* V in Fddd: r2SCAN meta-GGA NN V–V separation 2.41 angstrom
* BaInIrO6 in P312, No. 149: r2SCAN meta-GGA nearest-neighbour Ir–O distance 1.90 angstrom, nearest-neighbour In–O distance 2.16 angstrom, nearest-neighbour Ba–O distance 2.70 angstrom
* Gd2V2O7 in C2: r2SCAN+U nearest-neighbour V–O distance 1.78 angstrom, nearest-neighbour Gd–O distance 2.26 angstrom
* Co3CrSe4 in P-43m, No. 215: r2SCAN meta-GGA nearest-neighbour Co–Se distance 2.40 angstrom, nearest-neighbour Cr–Se distance 2.42 angstrom
* TiAuIn in P63/mmc, No. 194: r2SCAN meta-GGA nearest-neighbour Ti–Au distance 2.67 angstrom, NN In–In separation 2.99 angstrom
* La2FeRh3As4 in P-4m2, No. 115: r2SCAN meta-GGA nearest-neighbour Rh–As distance 2.45 angstrom, nearest-neighbour Fe–As distance 2.52 angstrom, nearest-neighbour La–As distance 3.23 angstrom
* BiBO3 in R-3c, No. 167: r2SCAN meta-GGA nearest-neighbour B–O distance 1.38 angstrom, nearest-neighbour Bi–O distance 2.37 angstrom
* MgHf6Rh5 in Immm: r2SCAN meta-GGA nearest-neighbour Hf–Rh distance 2.66 angstrom, nearest-neighbour Mg–Hf distance 2.86 angstrom